First-principles data

formula & symmetry & functional & E$_{f}$ [eV/atom] \\
\hline
Nb3 S6 Se2 W1 & Imm2, no. 44 & r2SCAN+rVV10 & -1.1 \\
Co1 Ge1 H1 Yb1 & P4/nmm, no. 129 & DFT-r2SCAN & -0.6 \\
La2Pt3ZnGa4 & P-4m2 & DFT-r2SCAN & -1.0 \\
Ca1 Ni1 O3 & P6$_{3}$mc, no. 186 & r2SCAN+U & -1.8 \\
BaZnCm2O5 & I4/mcm & DFT-r2SCAN & -3.0 \\
Au1 Bi4 Mg10 & I4/m, no. 87 & r2SCAN+rVV10 & -0.3 \\
Ba1 Mn1 Pb1 Se3 & Cmcm, no. 63 & r2SCAN+rVV10 & -1.3 \\
Ag4Zn5Ga2 & P2/m & DFT-r2SCAN & 0.0 \\
TiV2W5 & I4/mmm & DFT-r2SCAN & 0.0 \\
Cd1 Cu1 O8 Pu2 & Cmmm, no. 65 & DFT-r2SCAN & -2.1 \\
Ba3LaCd4 & P4/mmm & DFT-r2SCAN & -0.3 \\
Cu1 Ir1 Pt1 Zr1 & Pmmm, no. 47 & DFT-r2SCAN & -0.8 \\